DFT results

Calculations on a nitrogen–titanium defect pair (N$_{O}$–Ti$_{Hf}$) in HfZrO$_4$ (space group Pc) (polar orthorhombic phase, Hf and Zr in alternate (001) planes, charge 0, spin 1/2, on the O site with 2 Hf and 1 Zr at a mean 2.11 Å, about C1 symmetry, nucleus: N with 1 Ti at 1.94 Å, 1 Hf at 2.26 Å and 1 Zr at 2.29 Å, part of the defect and with the most spin) with HSE06 hybrid DFT (remark: this charge is never the stable one) yield a net p spin on the atom (in its PAW sphere) of 0.534 electrons.

Calculations on a bismuth dopant on a zinc site in wurtzite ZnO (charge +2, spin 1/2, about C3v symmetry, nucleus: O with 3 Zn at 2.05 to 2.08 Å and 1 Bi at 2.10 Å, with the most spin, mean of 3 alike) with HSE06 hybrid DFT yield a net p spin on the atom (in its PAW sphere) of 0.172 electrons.

Calculations on a strontium–hydrogen defect pair (Sr$_{Hf}$–H$_{i}$) in ferroelectric orthorhombic HfO$_2$ (charge 0, spin 1/2, about C1 symmetry, nucleus: O with 1 O at 2.06 Å, 2 Hf at 2.08 to 2.09 Å and 1 Sr at 2.32 Å, with the most spin) with HSE06 hybrid DFT (remark: this charge is never the stable one; the electron may be partly the host's own) yield a net p spin on the atom (in its PAW sphere) of 0.510 electrons.

Calculations on a chlorine–vacancy defect pair (Cl$_{O}$–V$_{O}$) in monoclinic ZrO$_2$ (space group P2$_1$/c) (charge +2, spin 1/2, on the O site with 3 Zr at a mean 2.09 Å and the O site with 3 Zr at a mean 2.09 Å, about C1 symmetry, nucleus: O with 3 Zr at 2.10 to 2.14 Å, 4.71 Å from the atom with the most spin) with HSE06 hybrid DFT yield a net p spin on the atom (in its PAW sphere) of 0.014 electrons.

Calculations on a cadmium dopant on a gallium site in wurtzite GaN (charge 0, spin 1/2, about Cs symmetry, nucleus: N with 3 Ga at 1.94 to 1.95 Å and 1 Cd at 2.26 Å, with the most spin) with HSE06 hybrid DFT yield a net p spin on the atom (in its PAW sphere) of 0.377 electrons.

Calculations on an iron–sulfur defect pair (Fe$_{Ga}$–S$_{O}$) in β-Ga$_2$O$_3$ (space group C2/m) (charge +2, spin 5/2, on the O site with 3 Ga at a mean 1.91 Å and the Ga site with 6 O at a mean 2.00 Å, about C1 symmetry, nucleus: O with 2 Ga at 1.84 to 1.96 Å and 1 Fe at 1.94 Å, 1.94 Å from the atom with the most spin) with HSE06 hybrid DFT yield a net p spin on the atom (in its PAW sphere) of 0.116 electrons.

Calculations on Ti on Al's site next to interstitial H in wurtzite AlN (space group P63mc) (charge +1, spin 1/2, about Cs symmetry, nucleus: N with 1 H at 1.03 Å, 3 Al at 1.96 to 1.98 Å and 1 Ti at 2.14 Å, 2.14 Å from the atom with the most spin) with HSE06 hybrid DFT (remark: this charge is never the stable one) yield a net p spin on the atom (in its PAW sphere) of 0.008 electrons.

With HSE06 hybrid DFT, we obtain for a chlorine–magnesium defect pair (Cl$_{O}$–Mg$_{Al}$) in α-Al$_2$O$_3$ (space group R$\bar{3}$c) (charge +1, spin 1/2, about C1 symmetry, nucleus: O with 3 Al at 1.86 to 2.02 Å, with the most spin) (remark: this charge is never the stable one) a net p spin on the atom (in its PAW sphere) of 0.556 electrons.

Calculations on Al on Si's site next to Ga on Si's site in alpha-quartz SiO2 (space group P3221) (charge -1, spin 1/2, about C1 symmetry, nucleus: O with 1 Al at 1.82 Å and 1 Ga at 1.90 Å, with the most spin) with HSE06 hybrid DFT yield a net p spin on the atom (in its PAW sphere) of 0.717 electrons.